{"compound": "TiSi2", "space_group": "Cmcm", "system": "point defect Ni_Si, the lowest of the inequivalent sites, rich limits set by the pure elements or spontaneous vacancies, ignoring other compounds", "method": "DFT (r2SCAN)", "remark": "not checked against measurements", "solution energy (Ti-rich, Ni from bulk Ni) [eV]": -1.27, "solution energy (Si-rich, Ni from bulk Ni) [eV]": -0.57}
{"compound": "Au monomer at an A step (square microfacet) on Zn(0001)", "method": "transition-state theory on RPBE with r²SCAN+rVV10's prefactor", "remark": "the same calculation in r2SCAN+rVV10 missed its lab check on barriers; probably depends on the cell's size; the prefactor is assumed, and may be tenfold off; only a scale, as the barrier is under 3 kT", "rate per path of descending the step by exchange (25 °C) [s⁻¹]": 3e+11, "rate per path of descending the step by exchange (100 °C) [s⁻¹]": 4.1e+11, "rate per path of descending the step by exchange (250 °C) [s⁻¹]": 5.6e+11, "rate per path of descending the step by exchange (400 °C) [s⁻¹]": 6.8e+11}